Simulation summary

[r2SCAN+rVV10] O/Ru(0001) at θ = 1/4 ML, hcp hollow sites, (2×2), band of the symmetric Ti-N stretch of N bonded to two C and Ti (one mode per cell) at the reacting site after the step Ti(NMe2)4 → Ti(NMe2)3* + NMe2*, cell area 1.0 nm² (remark: the product may have lower forms): mean bond distance of the stretching bonds = 1.930 angstrom, Cartesian force constant of the bonded pair projected onto the bond axis = 13.8 eV/Å², fraction of the band's vibrational character from the assigned motion = 34 %
[rev-vdW-DF2 on r2SCAN+rVV10 geometries] one F atom on free-standing graphene with a Stone-Wales defect (remark: barely checked against measurements): BE at the most stable site (vs. gas-phase atom, positive if bound) = 2.82 eV, deepest-site binding energy relative to ½ F2 (negative if favourable) = -1.65 eV, energy relative to an adatom on the pristine sheet, at its deepest site = -0.93 eV
[DLPNO-CCSD(T)/CBS//B3LYP-D4 plus ωB97M-V/SMD solvation] the aqueous reaction HCl + Ge(OH)(OGeOH) → GeCl(OH) + Ge(OH)2, undissociated molecules at 1 mol/L in pure water, no explicit solvent (remark: checked against only a few measurements): ΔG at 25 °C = -42.1 kJ mol⁻¹
[r2SCAN ΔSCF on r2SCAN+rVV10 geometries] bare Al(111) surface, W atom (bonded to 5 Cl, and to 4 Al of the surface) of intact adsorbed WCl5, adsorption density 0.91 nm⁻² (remark: not checked against measurements; may be in another magnetic state; less sure for a transition metal in a compound): shift in W 4f7/2 core ionisation energy (binding energy plus adsorbate-free surface work function) relative to tungsten attached to 6 F in WF6 gas = -10.32 eV, initial-state W 4f7/2 binding energy shift (vs. W bound to 6 F in gaseous WF6, work function of the adsorbate-free surface added) = -5.52 eV, final-state (FS) term of the W 4f7/2 CLS (ref. W bound to 6 F in WF6 gas, adsorbate-free surface WF added) = -4.80 eV
[HSE06 hybrid DFT] alpha-quartz GeO2, aluminum replacing germanium, spin state with total moment 2 μB for defect charge +1 and 1 μB for defect charge 0, metastable form of the defect at charge 0 (remark: such values missed their lab check): reorganization energy in charge state +1, from the optimized geometry of charge state 0 = 0.82 eV, HR factor, q = +1, starting at the q = 0 geometry = 22, energy of the effective phonon mode at charge +1, 1D configuration coordinate for the +1/0 transition = 28 meV, reorganization energy in charge state 0, from the optimized geometry of charge state +1 = 1.28 eV, HR factor, q = 0, starting at the q = +1 geometry = 29, energy of the effective phonon mode at charge 0, 1D configuration coordinate for the +1/0 transition = 38 meV
[r2SCAN+rVV10] free-standing rutile (P42/mnm) TiO2(110) slab with 6 cation layers, unpassivated slab, 2×1 in-plane supercell, 2 Al in place of Ti and 1 missing O per 38 Å², dopants in the second cation plane (remark: not checked against measurements): layer-resolved mean bond-vector change on doping, cation layer 1 from the dopant side = 0.09 angstrom, layer-resolved mean bond-vector change on doping, cation layer 2 from the dopant side = 0.54 angstrom, layer-resolved mean bond-vector change on doping, cation layer 3 from the dopant side = 0.08 angstrom, layer-resolved mean bond-vector change on doping, cation layer 4 from the dopant side = 0.03 angstrom, layer-resolved mean bond-vector change on doping, cation layer 5 from the dopant side = 0.01 angstrom, layer-resolved mean bond-vector change on doping, cation layer 6 from the dopant side = 0.00 angstrom
[RPBE on rescaled r2SCAN geometries] Re in P6_3/mmc, unsupported nanowire of diameter 0.64 nm with its axis along [2-1-10], made, 6 atoms/cell, 300 K, I ∥ wire axis (remark: not checked against measurements): Sharvin conductance = 5.57 G₀, area-normalized ballistic conductance = 1.33 ×10¹⁵ S/m², (G_bal/A)/(G_bal/A)_bulk = 1.21, (σ/τ)/(σ/τ)_bulk at equal constant τ = 1.07
[r2SCAN meta-GGA] LiTaO3 in R3c, LiNbO3-type structure, in biaxial tension in (0001), equal strains in the plane, free along its normal (remark: the structure may change to another form before the highest stress; past the first instability in r2SCAN): frequency of the softest non-translational phonon mode in a small supercell under 10.5% biaxial strain (negative values denote imaginary modes) = -2.56 THz, frequency of the softest non-translational phonon mode in a small supercell under 12% biaxial strain (negative values denote imaginary modes) = -2.85 THz, frequency of the softest non-translational phonon mode in a small supercell under 13.2% biaxial strain (negative values denote imaginary modes) = -2.97 THz, frequency of the softest non-translational phonon mode in a small supercell under 20% biaxial strain (negative values denote imaginary modes) = -6.16 THz
[ωB97M-V/SMD//B3LYP-D4] TS2 for Si–N bond cleavage of Si(NHSiH3)(OH)2–NHSiH3 by HF2⁻/NH4⁺ in water, a cluster model of Si₃N₄, 3 further explicit waters, etchant at 1 mol/L, its parts already together, associative path; at this point: H transfer: Si-N WBO (bond to leaving group) = 0.60, net atomic charge of the silicon centre from intrinsic atomic orbitals = 1.82 e, intrinsic atomic orbital (IAO) charge of the departing nitrogen = -1.08 e
[r2SCAN meta-GGA] tetragonal TiSrO3, gold replacing titanium, overall spin moment 1 μB when the defect charge is -2, 0 μB when it is -3 (remark: one charge is never the lowest (negative U); depends on the cell's size; may include a distortion of the host itself; this method missed its lab check): (-2/-3) triple acceptor level above the valence band = 1.73 eV, (-2/-3) triple acceptor level below the conduction band = 0.57 eV
[RPBE//r2SCAN+rVV10] clean InAs(001)(2×4)-β2, reaction Ga(CH3)3(g) → Ga(CH3)2* + CH3* (dissociative adsorption) at the two atoms of one dimer (bare As and bare As), top-layer dimer, 2.96 nm² cell (remark: not checked against measurements): energy of adsorption before reaction, with negative values for bound states = 0.17 eV, reaction energy relative to the separated reactants = -0.33 eV
[r2SCAN+rVV10] α-cristobalite SiO2(101) with a single-silanol density of 4.9 nm⁻², band of the O-H stretch of weakly hydrogen-bonded OH bonded to Si (the higher in wavenumber of 2 such; 2 modes per cell) at the reacting site before the step O-SiMe3* + Si2Cl6 → O-Si(SiCl3)Cl2* + SiMe3Cl (earlier: SiMe3(NMe2) binds at O-H and loses NMe2 as HNMe2; SiCl3 = trichlorosilyl), cell area 1.6 nm²: mean bond distance of the stretching bonds = 0.965 angstrom, Cartesian force constant of the bonded pair projected onto the bond axis = 48.6 eV/Å², HB length (H...O) = 2.42 angstrom
[HSE06 hybrid DFT] magnesium cadmium telluride (Mg3CdTe4) in P-43m, nickel replacing cadmium, alloy with ordered site occupancies: d_NN(Ni–Te) at q = 0 = 2.64 angstrom, magnitude of the Ni displacement from its lattice site for defect charge 0 = 0.13 angstrom, d_NN(Ni–Te) at q = -1 = 2.63 angstrom, magnitude of the Ni displacement from its lattice site for defect charge -1 = 0.04 angstrom
[DD-PBE0 on HSE06 geometries] hexagonal La2O3, defect pair of fluorine replacing oxygen and a vacant oxygen site, charge -1, spin 1, on the O site with 6 La at a mean 2.73 Å and the O site with 4 La at a mean 2.39 Å, about Cs symmetry, nucleus: La with 5 O at 2.31 to 2.84 Å and 1 F at 2.95 Å, 3.81 Å from the atom with the most spin, mean of 2 alike: atomic spin population (Voronoi partitioning) = 0.163 electrons
[RPBE] La at the coincidence interface of Mo(001) with TiN(001), one solute atom per 0.79 nm², matched at 8:9 surface cells, rotated by 45°, TiN strained by -0.7% and -0.7% (remark: the same calculation in r2SCAN missed its lab check; an idealized interface, with no sites tried inside the TiN): change in Griffith work of interfacial separation per solute atom (Rice-Wang, negative if embrittling), solute on the molybdenum fracture surface = -2.14 eV
[r2SCAN meta-GGA] zinc-blende InP in F-43m, defect pair of magnesium replacing indium and a phosphorus antisite on the indium site, charge +1, Cs symmetry, local vibrational mode: the 2nd highest of 12 found about its light atoms (remark: further local modes may be missing): vibration angle of the defect's P atom from a ⟨100⟩ direction = 24 °
[r2SCAN+rVV10//rev-vdW-DF2] gaseous CdBr2 in the saturated vapor over solid CdBr2, layered, space group P63mc, Z = 2 per primitive cell (remark: the same calculation in rev-vdW-DF2 missed its lab check on differences between like compounds; melting and decomposition are ignored): mole fraction in the saturated vapor at a total pressure of 1 Torr = 0.99
[r2SCAN on HSE06 geometries] diamond-cubic Ge, defect pair of a germanium vacancy and hydrogen at an interstitial site, at the measured lattice, charge -2, spin 1/2, about Cs symmetry, nucleus: Ge with 4 Ge at 2.45 to 2.49 Å, 4.31 Å from the atom with the most spin, mean of 2 alike (remark: probably depends on the cell's size; sensitive to the k-mesh; the isotropic part lacks core polarization): ⁷³Ge Fermi contact hyperfine interaction = -9.74 MHz, ⁷³Ge anisotropic hf coupling A_aniso (A∥ = A_iso + 2A_aniso) = -2.13 MHz
[r2SCAN meta-GGA] zirconium boride (ZrB2) in P6/mmm, germanium at an interstitial site (remark: not checked against measurements; may not be converged with the cell's size; it pushes an atom of B off its site): E_sol(Ge) vs. bulk Ge = 8.60 eV
[r2SCAN meta-GGA] O diffusion along the coincidence interface of Cu(111) with N-terminated wurtzite AlN(000-1), domain-matched at 13:9 surface unit cells, 13.9° twist, AlN carrying strains of -2.2% and -2.2% (remark: this method missed its lab check; an idealized interface; some host atoms leave their sites in the lowest form; the cell's two interfaces act on each other across the thin layer): E_m of interstitial O along [-101] = 0.41 eV, E_m of interstitial O along [1-21] = 0.41 eV
[harmonic transition-state theory on r2SCAN+rVV10//rev-vdW-DF2] reaction Hf(N(CH3)2)3(NH2)(Cp)* → Hf(N(CH3)2)3Cp(NH)* + H* on Hf/N-terminated HfN(100) (remark: the same calculation in rev-vdW-DF2 missed its lab check on barriers; only an estimate, as no saddle converged): log10 k_fwd (s⁻¹) at 200 °C = 2.7, log10 k_fwd (s⁻¹) at 300 °C = 4.4, log10 k_fwd (s⁻¹) at 400 °C = 5.7, log10 of the reverse rate constant in s⁻¹ at 300 °C, per site at unit coverages = -6.5
[PBEsol ΔSCF on r2SCAN+rVV10 geometries] Si-terminated bare CoSi2(111) surface (outermost trilayer Si-Co-Si), Cl atom (bonded to Mo, and to Si and Co of the surface; one of 2 alike) of intact adsorbed MoCl5, adsorption density 0.91 nm⁻² (remark: not checked against measurements; at best metastable, as a reacted form is lower): Cl 2p3/2 binding energy shift relative to Cl bonded to H in gas-phase HCl (work function of the adsorbate-free surface added) = -3.32 eV
[optB88-vdW//rev-vdW-DF2] dissociation of adsorbed SiH3Cl into adsorbed SiH3 and adsorbed Cl on the Si-terminated (011) surface of IrSi (b < a < c setting) precovered with 5.1 F per nm², surface cell area 1.57 nm² (remark: not checked against measurements; it may split as it lands): reaction energy with each species adsorbed separately = -0.65 eV
[PBEsol on HSE06 geometries] rutile TiO2, tungsten replacing titanium, charge 0, spin 1, about Cs symmetry, nucleus: W with 6 O at 1.87 to 1.99 Å, part of the defect, 3.61 Å from the atom with the most spin (remark: transition-metal guests' couplings missed their lab check; much of the isotropic part may be the PAW potential's error; the PAW potential made test molecules' isotropic parts too large; the orbital term is left out, and may be large; the isotropic part lacks core polarization): isotropic hyperfine parameter a for ¹⁸³W = -4.92 MHz